Calculated properties

- Nb3InN4 (Pm-3m): PBE computed E$_{gap}$ 0.0 eV
- tetragonal yttrium oxide fluoride, (100) surface, 9.5 Å thick film: r2SCAN VBM depth below vacuum 5.1 eV
- Ti$_3$AgCuTeP$_6$O$_{24}$ (R3): PBEsol (remark: doubtful) average electron effective mass 6.71 m0
- Si$_{12}$CN$_{15}$ (P3): PBEsol computed maximum gap around the Fermi energy 3.183 eV, computed ε(lowest unoccupied) − ε(highest occupied) 0.958 eV
- ordered In$_{0.5}$Ga$_{0.5}$AlS$_3$ (Cm): PBE (remark: doubtful: it includes the strain energy of another functional's geometry) mixing energy relative to GaAlS$_3$ and InAlS$_3$ in the Cm structure -22.85 meV atom⁻¹
- ordered HgS$_{0.5}$Se$_{0.5}$ (P$\bar{4}$m2), neutral Hg on the S site, 32-atom host supercell: LDA net spin magnetic moment per cell 0.000 μ_B, highest spin moment of any atom 0.000 μ_B
- ordered CaTe$_{0.75}$Se$_{0.25}$ (Pm$\bar{3}$m): PBEsol total (electronic + ionic) dielectric constant 15
- IrNiGaBi (Pmn21), (100) surface, 3.9 Å film: PBEsol electronic density of states near the Fermi level (within about 0.2 eV) 0.610 states/eV per atom
- AlB$_3$P$_4$ (C2/m), isolated sheet, thickness of 2 layers: r2SCAN VBM depth below vacuum 5.3 eV
- ordered Sn$_{0.4}$Ge$_{0.6}$ (Cm), In atom occupying a Ge lattice site (site 6 of 6), substitution level 1/18: PBEsol a-axis lattice constant 14.22 angstrom, unit-cell edge length b 4.260 angstrom, lattice parameter c 10.50 angstrom, average bond length at the dopant site (4 nearest neighbors) 2.676 angstrom, change in cell volume per atom 1.250 %
- MoSSe (P$\bar{3}$m1): r2SCAN+rVV10 (remark: doubtful: it includes the strain energy of another functional's geometry) enthalpy of formation -0.9 eV per atom
- yttrium diboride (YB$_2$), (11$\bar{2}$0) slab, around 12 angstroms thick, outermost yttrium swapped out for scandium: PBEsol E$_{vac}$ − E$_F$ 3.6 eV
- Ni6GaSn (P-6m2): PBE electronic density of states near the Fermi level (within about 0.4 eV) 0.864 states/eV per atom
- ZnSnSe$_2$ (R3m), isolated sheet, thickness of 2 layers: LDA (remark: doubtful) VBM depth below vacuum 4.8 eV
- Ti2Ga (P63/mmc), In substituting for Ga, 1 in 12: r2SCAN+SOC electronic density of states near the Fermi level (within about 0.4 eV) 0.981 states/eV per atom
- ordered AlP$_{0.5}$As$_{0.5}$ (P3m1), In atom occupying an Al lattice site (next to 3 As and 1 P), substitution level 1/18: PET-OMat-S (machine-learned potential) ΔE$_{sub}$ 0.8 eV